{"formula": "freestanding Hf0.5Zr0.5O2 membrane with (101) faces and 6 cation layers, derived from the tetragonal P42/nmc polymorph", "case": "indexing cell: 3.6 × 3.6 × 5.2 Å, cation order: alternating Hf/Zr planes, surface cell: 1×2, adsorbates: none", "xc": "one-shot HSE06 on r2SCAN+rVV10 orbitals and geometries", "remark": "this method missed its lab check; the k-mesh can miss a band edge", "ionisation energy I from bulk Ev at the face with higher E_vac [eV]": 8.28, "depth of the bulk valence band maximum below the lower of the two surface vacuum levels [eV]": 8.25}
{"formula": "unsupported 5-cation-layer HfO2 (-111) slab cleaved from the monoclinic P21/c phase", "case": "2×1 lateral cell, bare surfaces", "xc": "one-shot HSE06 on r2SCAN+rVV10 orbitals and geometries", "remark": "not checked against measurements; the k-mesh can miss a band edge", "VBM depth below the mean vacuum level of the two faces [eV]": 7.60, "EA (average of both surfaces) [eV]": 2.16, "theoretical band gap (counting any surface states) [eV]": 5.44}
{"formula": "freestanding (010)-oriented antipolar Pbca ZrO2 thin film with a thickness of 6 cation layers", "case": "planes indexed in a 10.1 Å × 5.3 Å × 5.1 Å cell, no surface passivation, after in-plane cell relaxation, using pre-relaxation areas", "xc": "one-shot HSE06 on r2SCAN+rVV10 orbitals and geometries", "remark": "this method missed its lab check; the k-mesh can miss a band edge", "IE from the bulk valence band edge (two-face mean) [eV]": 9.70}